Relaxed structures from a DFT study of Si substituting for Ni at the coincidence interface of NiAl(110) with Ta-terminated WC-type TaN(0001)

They can include metastable forms and reference structures, such as a clean host or a free molecule. Learned potentials proposed many of the starting structures, and made any amorphous part.

A slab (Al78N60Ni77SiTa80), relaxed in r2SCAN with the first 66 atoms held:
296
Lattice="-8.5906 8.0993 0 -5.7271 -12.149 0 0 0 34.22" pbc="T T F"
N -5.776 -12.077 13.678
N -7.926 -10.06 13.691
N -5.057 -9.253 13.666
N -7.192 -7.238 13.715
N -4.347 -6.405 13.658
N -9.377 -5.212 13.719
N -6.496 -4.389 13.7
N -3.619 -3.574 13.664
N -11.529 -3.186 13.681
N -8.662 -2.391 13.712
N -5.774 -1.571 13.706
N -2.891 -0.736 13.701
N -10.801 -0.348 13.687
N -7.946 0.446 13.712
N -5.075 1.257 13.721
N -10.095 2.502 13.665
N -7.24 3.281 13.685
N -4.354 4.089 13.689
N -9.35 5.323 13.689
N -6.504 6.116 13.692
Ta -6.258 -10.439 15.127
Ta -10.57 -6.49 15.116
Ta -4.807 -4.744 15.087
Ta -12.706 -4.4 15.136
Ta -1.972 -3.976 15.134
Ta -4.045 -1.955 15.143
Ta -12.017 -1.556 15.139
Ta -1.183 -1.141 15.142
Ta -11.3 1.288 15.13
Ta -8.502 2.066 15.136
Ta -8.389 -8.433 15.154
Ta -5.473 -7.631 15.151
Ta -7.681 -5.612 15.211
Ta -9.924 -3.611 15.167
Ta -6.971 -2.798 15.161
Ta -9.159 -0.771 15.153
Ta -6.274 0.002 15.209
Ta -3.388 0.92 15.209
Ta -5.632 2.887 15.154
Ta -7.689 4.861 15.161
Ni -6.776 -7.657 17.292
Ni -6.16 -3.87 17.343
Ni -3.618 -3.742 17.341
Ni -8.66 -3.427 17.311
Ni -9.226 4.608 17.335
Al -5 -9.488 17.447
Ni -9.249 -7.402 17.401
Al -4.876 -5.99 17.439
Ni -12.14 -3.371 17.392
Ni -11.786 0.283 17.415
Ni -0.622 0.339 17.368
Ni -8.971 0.642 17.386
Ni -6.026 4.74 17.429
Al -7.783 -9.829 17.483
Al -10.506 -5.218 17.467
Al -10.401 -1.681 17.462
Al -2.237 -1.731 17.526
Al -7.613 -1.33 17.498
Al -10.517 2.52 17.458
Al -7.501 2.811 17.491
Al -7.726 6.531 17.461
Al -5.051 -1.598 17.575
Ni -3.52 0.257 17.595
Ni -6.215 0.777 17.558
Al -4.656 2.576 17.6
Al -7.745 -5.571 17.841
Si -5.755 -12.119 4.583
Ta -6.269 -10.449 6.481
Ta -8.408 -8.431 6.514
Ta -5.552 -7.622 6.51
Ta -10.53 -6.426 6.515
Ta -7.683 -5.609 6.518
Ta -4.831 -4.808 6.506
Ta -12.663 -4.409 6.486
Ta -1.979 -4.013 6.505
Ta -9.815 -3.593 6.515
Ta -6.974 -2.777 6.508
Ta -4.125 -1.984 6.512
Ta -11.997 -1.578 6.495
Ta -1.273 -1.183 6.483
Ta -9.128 -0.756 6.503
Ta -6.25 0.06 6.509
Ta -3.385 0.863 6.499
Ta -11.276 1.253 6.498
Ta -8.401 2.085 6.503
Ta -5.542 2.892 6.506
Ta -7.694 4.927 6.492
N -5.782 -12.094 7.947
N -5.059 -9.249 7.977
N -10.075 -8.043 7.982
N -7.215 -7.229 7.984
N -4.352 -6.425 7.973
N -9.354 -5.209 7.986
N -6.499 -4.397 7.982
N -3.638 -3.593 7.976
N -11.495 -3.181 7.98
N -8.643 -2.375 7.98
N -5.784 -1.564 7.98
N -2.934 -0.755 7.98
N -10.795 -0.356 7.964
N -7.928 0.459 7.971
N -5.062 1.27 7.971
N -2.217 2.086 7.981
N -10.078 2.481 7.968
N -7.213 3.298 7.964
N -9.359 5.306 7.975
N -6.489 6.118 7.98
Ta -6.262 -10.47 9.368
Ta -8.411 -8.446 9.389
Ta -5.546 -7.635 9.382
Ta -10.556 -6.424 9.388
Ta -7.693 -5.61 9.394
Ta -4.831 -4.8 9.379
Ta -12.703 -4.399 9.371
Ta -1.965 -3.993 9.376
Ta -9.839 -3.588 9.389
Ta -6.978 -2.775 9.389
Ta -4.116 -1.965 9.385
Ta -11.988 -1.563 9.374
Ta -1.251 -1.158 9.37
Ta -9.124 -0.753 9.382
Ta -6.262 0.058 9.388
Ta -3.4 0.869 9.384
Ta -11.272 1.271 9.373
Ta -8.409 2.08 9.377
Ta -5.546 2.89 9.384
Ta -7.693 4.914 9.375
N -5.782 -12.091 10.814
N -7.933 -10.068 10.829
N -5.068 -9.256 10.82
N -7.217 -7.228 10.838
N -4.35 -6.421 10.818
N -9.359 -5.211 10.84
N -6.505 -4.398 10.835
N -3.635 -3.581 10.822
N -11.51 -3.185 10.825
N -8.647 -2.374 10.835
N -5.784 -1.562 10.837
N -2.918 -0.748 10.83
N -10.793 -0.35 10.823
N -7.929 0.457 10.832
N -5.067 1.267 10.838
N -10.078 2.485 10.818
N -7.216 3.291 10.827
N -4.354 4.099 10.833
N -9.361 5.325 10.821
N -6.5 6.128 10.825
Ta -6.259 -10.467 12.256
Ta -8.408 -8.447 12.275
Ta -5.544 -7.63 12.262
Ta -10.557 -6.429 12.268
Ta -7.694 -5.613 12.295
Ta -4.83 -4.795 12.251
Ta -12.704 -4.401 12.258
Ta -1.963 -3.984 12.253
Ta -9.843 -3.593 12.278
Ta -6.981 -2.777 12.28
Ta -4.109 -1.957 12.271
Ta -11.989 -1.562 12.259
Ta -1.245 -1.15 12.263
Ta -9.127 -0.759 12.274
Ta -6.26 0.052 12.289
Ta -3.396 0.869 12.285
Ta -11.273 1.276 12.255
Ta -8.412 2.075 12.266
Ta -5.548 2.88 12.277
Ta -7.694 4.914 12.265
Ni -3.433 -5.669 19.438
Al -13.469 -3.559 19.446
Ni -11.997 -1.541 19.42
Ni -6.351 -9.676 19.488
Al -4.866 -7.681 19.483
Al -10.543 -7.567 19.536
Ni -11.956 -5.513 19.452
Al -4.854 -3.612 19.502
Al -2.029 -3.607 19.463
Al -10.518 -3.492 19.487
Ni -9.03 -1.503 19.508
Al -2.006 0.427 19.514
Al -10.503 0.48 19.461
Al -7.672 0.562 19.532
Ni -9.095 2.55 19.461
Al -7.681 4.61 19.461
Ni -9.187 6.549 19.456
Al -7.743 -7.632 19.556
Ni -6.2 -5.629 19.619
Al -7.639 -3.535 19.556
Ni -3.508 -1.568 19.587
Ni -6.281 -1.497 19.618
Al -4.859 0.508 19.598
Ni -3.379 2.486 19.601
Ni -6.22 2.58 19.572
Ni -9.194 -5.556 19.653
Al -4.842 -9.632 21.498
Ni -6.252 -7.592 21.541
Ni -9.134 -3.575 21.549
Ni -12.022 -3.535 21.477
Ni -3.409 -3.528 21.526
Al -10.562 -1.539 21.502
Al -1.971 -1.539 21.539
Ni -11.974 0.467 21.484
Ni -9.142 0.494 21.534
Ni -0.544 0.486 21.516
Al -10.575 2.518 21.514
Al -7.728 2.53 21.546
Ni -9.149 4.544 21.467
Ni -6.286 4.522 21.523
Al -7.712 6.569 21.492
Al -7.687 -9.628 21.572
Ni -9.141 -7.579 21.581
Al -10.618 -5.568 21.573
Al -7.681 -5.58 21.587
Al -4.782 -5.593 21.583
Ni -6.24 -3.574 21.577
Al -7.709 -1.534 21.585
Al -4.853 -1.525 21.608
Ni -6.286 0.517 21.599
Ni -3.398 0.483 21.59
Al -4.826 2.524 21.586
Al -13.426 -3.555 23.539
Al -10.593 -3.562 23.544
Al -1.962 -3.555 23.548
Al -10.577 0.491 23.549
Al -7.724 4.534 23.534
Ni -6.246 -9.617 23.567
Al -7.688 -7.597 23.568
Al -4.817 -7.597 23.553
Ni -12.035 -5.601 23.563
Ni -9.16 -5.587 23.58
Ni -6.231 -5.568 23.621
Al -7.711 -3.562 23.57
Al -4.815 -3.551 23.588
Ni -12.002 -1.535 23.554
Ni -9.162 -1.545 23.573
Ni -6.278 -1.541 23.606
Ni -3.379 -1.512 23.596
Al -7.723 0.484 23.574
Al -4.836 0.495 23.593
Al -1.953 0.506 23.572
Ni -9.167 2.504 23.593
Ni -6.286 2.506 23.575
Ni -3.395 2.536 23.584
Al -4.861 4.538 23.568
Ni -9.121 6.575 23.563
Ni -3.384 -5.57 23.652
Ni -6.253 -11.649 25.573
Al -7.695 -9.624 25.591
Al -4.841 -9.621 25.594
Ni -9.148 -7.604 25.564
Ni -6.264 -7.583 25.559
Al -10.595 -5.583 25.581
Al -7.731 -5.581 25.577
Ni -9.163 -3.565 25.561
Ni -6.279 -3.571 25.57
Ni -12.01 -3.54 25.567
Ni -3.382 -3.538 25.576
Al -10.576 -1.533 25.591
Al -7.719 -1.541 25.596
Al -4.835 -1.534 25.609
Al -1.946 -1.531 25.606
Ni -11.992 0.486 25.569
Ni -9.144 0.499 25.57
Ni -6.281 0.484 25.579
Ni -3.388 0.476 25.581
Al -7.692 2.509 25.576
Al -4.834 2.505 25.589
Ni -9.119 4.528 25.558
Ni -6.286 4.528 25.564
Al -7.701 6.565 25.59
Al -4.794 -5.575 25.705
Al -10.588 2.522 25.703
Ni -6.301 -9.641 27.508
Ni -11.992 -5.572 27.511
Ni -9.173 -5.579 27.497
Ni -6.378 -5.58 27.491
Ni -3.392 -1.606 27.524
Ni -12.001 -1.457 27.52
Ni -9.133 -1.536 27.506
Ni -6.295 -1.536 27.507
Ni -9.022 2.515 27.506
Ni -6.251 2.503 27.504
Ni -3.414 2.502 27.503
Ni -9.085 6.584 27.519
Al -4.894 -7.598 27.646
Al -4.881 -3.565 27.644
Al -1.908 -3.561 27.649
Al -7.728 -7.613 27.696
Al -7.732 -3.555 27.7
Al -13.413 -3.526 27.692
Al -10.587 -3.533 27.691
Al -10.528 0.507 27.65
Al -7.69 0.48 27.711
Al -4.823 0.462 27.689
Al -1.978 0.469 27.691
Al -7.677 4.546 27.71
Al -4.844 4.536 27.686
